DFT results

formula  space group  theory  N(E_F) [per eV per atom]
Mg8Ag2Al  Imm2  r2SCAN  0.31
orthorhombic Zr5Ga2Bi2  Cmce  r2SCAN  0.70
monoclinic Zr2Cr3Fe  C2/m  r2SCAN  0.67
Hf2ZrCo4Si4  Immm  r2SCAN  0.42
orthorhombic Sr6Ag2In  Immm  r2SCAN  0.69
Zr5Ni2Ir  I4/mcm  r2SCAN  1.06
Y5Fe2Se2  Cmcm  r2SCAN  0.56
monoclinic Zn3GaAl  C2/m  r2SCAN  0.27